DFT results

When In5PS4Cl2 in Amm2, no. 38 is calculated with DFT-r2SCAN (remark: doubtful), the effective mass of electrons is 0.79 m_e.
We ran GLLB-SC on lithium orthotellurate in R-3, no. 148 and found that its effective mass of electrons is 0.89 m_e.
When Ba2OCl2 in Cmmm is calculated with DFT (LDA), the effective mass of electrons is 0.56 m_e.
When titanium dioxide in P6_222, no. 180 is calculated with DFT-PBE, the effective mass of electrons is 1.19 m_e. Measurements on TiO2 (anatase, I41/amd) find an electron mass of 1 m_e (single crystal).
When GaAlN2 in P3m1, no. 156 is calculated with DFT-PBE, the effective mass of electrons is 0.23 m_e.
We ran PBE+U on CaSrTi2O6 in Pmm2 and found that its effective mass of electrons is 0.67 m_e.
When Mg5ZnO6 in C2/m, no. 12 (+2.4% biaxial strain in the (001) plane, other dimensions held) is calculated with DFT-PBEsol, the effective mass of electrons is 0.31 m_e.
When InGaAlN3 in P3m1, no. 156 is calculated with DFT-PBE, the effective mass of electrons is 0.14 m_e.
We ran DFT-PBEsol on Hf3ZrO8 in Amm2, no. 38 (-0.8% uniaxial strain along [100]) and found that its effective mass of electrons is 0.82 m_e.
We ran PBEsol+D3(BJ) on Ga4PAsSb2 in I-4, no. 82 and found that its effective mass of electrons is 0.05 m_e.
We ran DFT-PBEsol on AlB3N4 in P3m1, no. 156 and found that its effective mass of electrons is 0.70 m_e.
We ran DFT-r2SCAN on La2Si3N4O3 in P-42_1m, no. 113 and found that its effective mass of electrons is 1.06 m_e.
We ran PBE+D3 on Al3AsSb2 in P3m1, no. 156 and found that its effective mass of electrons is 0.10 m_e.
We ran DFT-PBEsol on Zn4Se3Te in Cm, no. 8 and found that its effective mass of electrons is 0.10 m_e.
When InGaAl2O6 in Cm, no. 8 (+0.5% biaxial strain in the (001) plane) is calculated with DFT (LDA), the effective mass of electrons is 0.30 m_e.
We ran DFT-PBEsol on LiCrS2 in C2/m, no. 12 (remark: doubtful) and found that its effective mass of electrons is 0.67 m_e.